Computed values

Q: What does r²SCAN+rVV10 give for a neutral As antisite on the P site in InGa₃PAs₃ [R3m] (32 atoms per supercell)?
A: The computed widest gap in the density of states around E_F is 0.539 eV and the computed energy gap between occupied and unoccupied states is 0.539 eV.

Q: What does PBEsol give for a neutral Cu interstitial in VSbO₅ [C2/c] (28 atoms per supercell)?
A: The computed widest gap in the density of states around E_F is 0.448 eV and the computed energy gap between occupied and unoccupied states is 0.000 eV.

Q: What does HSE06 give for As at the S position (site 3 of 3) in Sn₂S₃Se [Cm] (5.56% As doping)?
A: The computed widest gap in the density of states around E_F is 0.608 eV, the computed energy gap between occupied and unoccupied states is 0.428 eV, the total magnetization of the cell is 1 μB and the maximum spin magnetic moment on a single atom is 0.276 μB.

Task: estimate the r²SCAN+D3(BJ) result for Zr at the Hf position (site 1 of 2) in HfTiS₃Se [P-1] (substitution level 1/4) (remark: doubtful: the cells may differ in a second way, such as a distortion that only some of them made, so their differences needn't come from the stated change).
Answer: computed widest gap in the density of states around E_F 0.290 eV and computed energy gap between occupied and unoccupied states 0.290 eV